## K2H2SSe [Pm]
GGA-PBEsol results
static ε_r: 6.6

## tetragonal B₂PAs [I4̄2d], -3% uniaxial strain along [110]
GGA-PBEsol results
remark: doubtful
static ε_r: 9.9

## ZrMo2O8 [C2/c], -2.4% uniaxial strain along [010]
r2SCAN meta-GGA results
static ε_r: 13.8

## Ca3PBr3 [Pm-3m], -0.5% uniaxial strain along [001]
GGA-PBEsol results
static ε_r: 11.2

## monoclinic Zn₂HfO₄ [C2/m]
GGA-PBEsol results
static ε_r: 15.7

## tetragonal Sr₄BaS₅ [I4/mmm]
r2SCAN meta-GGA results
static ε_r: 11.4

## monoclinic AgGaSe₂O₈ [C2/m], -1% biaxial strain in the (001) plane
r2SCAN+D3(BJ)-ATM results
static ε_r: 8.5

## PbN3Cl [P21/m], +2.4% uniaxial strain along [001]
r2SCAN meta-GGA results
static ε_r: 44.3